{"formula": "ZnCoO2", "sg": "R-3m", "case": "started as C2/m", "xc": "GGA-PBEsol", "magnetic moment per atom [μB per atom]": 0.75}
{"formula": "VMoSSe3", "sg": "P3m1", "case": "on the lattice of WMoSSe3", "xc": "r²SCAN", "magnetic moment per atom [μB per atom]": 0.17}